Simulation summary

When Hg3Zr [Pm-3m] is calculated with PBEsol+SOC, the λep is 0.53, the percentage of the electron-phonon coupling constant λ from the three lowest branches is 29 %, the SC transition temperature (Tc) is 0.83 K, the superconducting critical temperature Tc (anisotropic calculation) is 0.97 K, the superconducting transition temperature from the McMillan formula is 0.94 K and the Allen–Dynes Tc is 0.96 K. In the lab, it shows a superconducting temperature of 3.28 K.
When KSe8V5 [Cm] (at 600 K) is calculated with r2SCAN, the phonon thermal conductivity along the a axis is 0.73 W/m-K, the b-axis lattice thermal conductivity is 1.4 W/m-K and the lattice thermal conductivity along [001] is 0.62 W/m-K.
We ran r2SCAN on YAg2ScO4 [P-3m1] (at 600 K) and found that its κL ∥ a (within one 100 nm grain) is 3.5 W/m-K, its κL along b in a single 100 nm grain is 3.5 W/m-K and its grain-interior phonon thermal conductivity parallel to c at 100 nm grain size is 4.3 W/m-K.
We ran r2SCAN on otavite (CCdO3) and found that its ΔHf is -1.5 eV/atom. In experiments on it, the formation enthalpy is -750.6 kJ/mol.